Within optB88-vdW//rev-vdW-DF2, SiCl₂CH₃(a) → CH₃(a) + SiCl₂(a), NiSi(111), Ni/Si termination (remark: the same calculation in rev-vdW-DF2 missed its lab check) is found to have an activation barrier from the adsorbed reactant of 1.08 eV.
Within RPBE//rev-vdW-DF2, the reaction Al(EtCp)Cl2* → Al(EtCp)Cl* + Cl* on Al-terminated RuAl(100) (remark: the saddle has no imaginary mode on a rigid slab) is found to have an activation barrier from the adsorbed reactant of 0.19 eV and an energy of the transition state relative to the gas-phase reactant of -0.72 eV.
(CH₃)₃CN(ads) → CH₃C(CH₃)CH₃(ads) + N(ads) on Si-terminated tetragonal WSi₂(112) was studied in RPBE//rev-vdW-DF2 (remark: the saddle is mainly another motion than the bond's breaking), where its activation barrier from the adsorbed reactant equals 1.05 eV.
Within RPBE//rev-vdW-DF2, the reaction CoH* → Co* + H* on Co/Si-terminated CoSi(100) (remark: the top lies below the separated reactants or products) is found to have an activation barrier from the adsorbed reactant of 0.35 eV.
the reaction SiHI2* → SiHI* + I* on Si-terminated Mo3Si(110) was studied in optB88-vdW//rev-vdW-DF2 (remark: the same calculation in rev-vdW-DF2 missed its lab check), where its activation barrier from the adsorbed reactant equals 0.21 eV.
Within optB88-vdW//rev-vdW-DF2, the dissociation of SiH₂OC(CF₃)(CHC(CF₃)(O))* into hfac* and SiH₂* on the Ir(211) surface (hfac: hexafluoroacetylacetonate) (remark: the same calculation in rev-vdW-DF2 missed its lab check; a pose with a barely broken bond is lower) is found to have an activation barrier from the adsorbed reactant of 1.14 eV.
Within optB88-vdW//rev-vdW-DF2, the reaction AlH3(N(CH3)3)* → AlH2(N(CH3)3)* + H* on Mo(110) precovered with 5.3 Br per nm² (1.12 nm² cell) (remark: the same calculation in rev-vdW-DF2 missed its lab check on clean surfaces' barriers; the layer rearranges into a higher form than its reference, and a lower one may exist; it may split as it lands) is found to have an activation barrier from the adsorbed reactant of 0.24 eV.
Within optB88-vdW//rev-vdW-DF2, CH₃N(CH₃)CH₂CN(CH₃)CH₃(a) → CH₃N(CH₃)CCH₂(a) + N(CH₃)₂(a), NiAl(110), Al/Ni termination (remark: the same calculation in rev-vdW-DF2 missed its lab check) is found to have an activation barrier from the adsorbed reactant of 0.56 eV.
Within optB88-vdW//rev-vdW-DF2, the reaction HfCl2* → HfCl* + Cl* on Si-terminated HfSi(210) (axes b < c < a) (remark: the same calculation in rev-vdW-DF2 missed its lab check) is found to have an activation barrier from the adsorbed reactant of 1.35 eV.
the reaction ScCp2Cl* → ScCpCl* + (Cp)* on Al/Sc-terminated Al3Sc(111) was studied in optB88-vdW//rev-vdW-DF2 (remark: the same calculation in rev-vdW-DF2 missed its lab check; DFT didn't follow the whole path), where its activation barrier from the adsorbed reactant equals 0.25 eV and its energy of the transition state relative to the gas-phase reactant equals -1.26 eV.
Within optB88-vdW//rev-vdW-DF2, the surface reaction CHNC(a) → CH(a) + CN(a) over Ni-terminated Ni₂Si(100) (δ phase, axes b < a < c) (remark: the same calculation in rev-vdW-DF2 missed its lab check) is found to have an activation barrier from the adsorbed reactant of 0.71 eV.
Within r2SCAN+rVV10//rev-vdW-DF2, the reaction HN(CH3)2* → N(CH3)2* + H* on Rh(111) (remark: the same calculation in rev-vdW-DF2 missed its lab check; the slab's lower magnetic state isn't used) is found to have an activation barrier from the adsorbed reactant of 1.29 eV and an energy of the transition state relative to the gas-phase reactant of -0.32 eV.
Within RPBE//rev-vdW-DF2, the reaction CH3C(CH3)C(CH3)CH3* → CH3C(CH2)C(CH3)CH3* + H* on Ru(10-11) (remark: the reactant is unbound in this method, so this means little) is found to have an activation barrier from the adsorbed reactant of 0.48 eV.
the reaction Hf(N(CH3)2)* → Hf(CH3NCH2)* + H* on Hf/N-terminated HfN(100) was studied in RPBE//rev-vdW-DF2 (remark: the program warned about an electronic state; the barrier may be too low, as DFT didn't follow the whole path), where its activation barrier from the adsorbed reactant equals 0.54 eV.
the reaction CH3F* → CH3* + F* on Al-terminated θ-CuAl2(001) was studied in optB88-vdW//rev-vdW-DF2 (remark: the same calculation in rev-vdW-DF2 missed its lab check; a structure isn't fully relaxed), where its activation barrier from the adsorbed reactant equals 0.33 eV and its energy of the transition state relative to the gas-phase reactant equals 0.05 eV.
SiH₃SiH₂* → SiH₃* + SiH₂* on the Si-terminated C49-TiSi₂(021) surface (a < c < b) was studied in RPBE//rev-vdW-DF2, where its activation barrier from the adsorbed reactant equals 0.47 eV.
the RhSi(011) surface reaction SiI₃OC(CH₃)(CHC(CH₃)(O)) → SiI₂OC(CH₃)(CHC(CH₃)(O)) + I (all species adsorbed, Si termination, MnP prototype, axes b < a < c) was studied in rev-vdW-DF2 (remark: this method missed its lab check; a lower, chelated state may have been missed), where its activation barrier from the adsorbed reactant equals 0.34 eV.
the surface reaction chd(ads) → cyclo[CH₂CHCHCHCHCH](ads) + H(ads) on Co(0001) (chd: 1,3-cyclohexadiene) was studied in RPBE//rev-vdW-DF2, where its activation barrier from the adsorbed reactant equals 0.25 eV and its energy of the transition state relative to the gas-phase reactant equals 0.27 eV.
Within r2SCAN+rVV10//rev-vdW-DF2, the elementary step *HF → *F + *H on the Si-terminated (111) surface of NiSi₂ (remark: the same calculation in rev-vdW-DF2 missed its lab check) is found to have an activation barrier from the adsorbed reactant of 0.46 eV and an energy of the transition state relative to the gas-phase reactant of 0.26 eV.
the reaction CoH(PF2)(PF3)* → CoH(PF2)* + PF3* on Al/Co-terminated CoAl(110) was studied in r2SCAN+rVV10//rev-vdW-DF2 (remark: the same calculation in rev-vdW-DF2 missed its lab check; an earlier saddle may be higher; the slab's lower magnetic state isn't used), where its activation barrier from the adsorbed reactant equals 0.73 eV.
Within RPBE//rev-vdW-DF2, decomposition of surface-bound RuCl(CO)₃ to Ru(CO)₃* and Cl* on Ru/Si-terminated CsCl-type RuSi (110) is found to have an activation barrier from the adsorbed reactant of 0.37 eV.
the reaction CH2NH2* → CH2* + NH2* on Si-terminated CoSi2(111) was studied in optB88-vdW//rev-vdW-DF2 (remark: the same calculation in rev-vdW-DF2 missed its lab check), where its activation barrier from the adsorbed reactant equals 0.63 eV.
Within RPBE//rev-vdW-DF2, CH₂CHCH dissociation into C₂H₂ and CH₂ on the Si-terminated (011) surface of IrSi (lattice axes b < a < c) is found to have an activation barrier from the adsorbed reactant of 1.59 eV.
bond cleavage in CH₃CHCH₂* yielding CH₃CCH₂* + H* on ε-TaN(10-11) terminated by N atoms was studied in RPBE//rev-vdW-DF2, where its activation barrier from the adsorbed reactant equals 0.67 eV and its energy of the transition state relative to the gas-phase reactant equals -0.28 eV.
Within rev-vdW-DF2, AlH₂(CH₂CHCH₂)(a) → AlH₂(a) + CH₂CHCH₂(a), RhAl(110), Al/Rh termination (remark: this method missed its lab check) is found to have an activation barrier from the adsorbed reactant of 0.33 eV and an energy of the transition state relative to the gas-phase reactant of -2.90 eV.
the reaction CHCCH* → CHC* + CH* on Cu(111) was studied in RPBE//rev-vdW-DF2, where its activation barrier from the adsorbed reactant equals 1.84 eV.
the dissociation of adsorbed Mo(NH₂)Br₃ into adsorbed Mo(NH)Br₃ and H on Mo/N-terminated β-Mo₂N(001) was studied in RPBE//rev-vdW-DF2, where its activation barrier from the adsorbed reactant equals 1.38 eV.
Within optB88-vdW//rev-vdW-DF2, Al(N(CH₃)₂)(CH₃)* decomposition to Al(N(CH₃)₂)* and CH₃* on aluminum-terminated Al₃Ta(110) (remark: the same calculation in rev-vdW-DF2 missed its lab check) is found to have an activation barrier from the adsorbed reactant of 1.09 eV.
the dissociation of adsorbed Ir(CH₂CHCH₂)₂ into adsorbed Ir(CH₂CHCH₂)(CH₂CHCH) and H on the Al/Ir-terminated IrAl(110) surface was studied in r2SCAN+rVV10//rev-vdW-DF2 (remark: the same calculation in rev-vdW-DF2 missed its lab check; a bond is so stretched that an adsorbate may be little more than its pieces), where its activation barrier from the adsorbed reactant equals 0.04 eV.
Within optB88-vdW//rev-vdW-DF2, the reaction CHCHC* → C2H2* + C* on Si-terminated hexagonal MoSi2(10-11) (remark: the same calculation in rev-vdW-DF2 missed its lab check; the saddle has no imaginary mode on a rigid slab; the barrier may be too low, as DFT didn't follow the whole path) is found to have an activation barrier from the adsorbed reactant of 1.69 eV.
Pt(CH₂)(ads) → Pt(ads) + CH₂(ads) on PtSi(011) (Si termination, axis order b < a < c) was studied in optB88-vdW//rev-vdW-DF2 (remark: the same calculation in rev-vdW-DF2 missed its lab check; the saddle has no imaginary mode on a rigid slab), where its activation barrier from the adsorbed reactant equals 0.48 eV.
the reaction AlH(CH3)2Br* → AlH(CH3)2* + Br* on Al-terminated γ-TiAl(110) was studied in rev-vdW-DF2 (remark: this method missed its lab check; a bond is so stretched that an adsorbate may be little more than its pieces; the barrier may be far too high, as the path may not begin at the reactant's lowest pose; an earlier saddle may be higher), where its activation barrier from the adsorbed reactant equals 0.48 eV.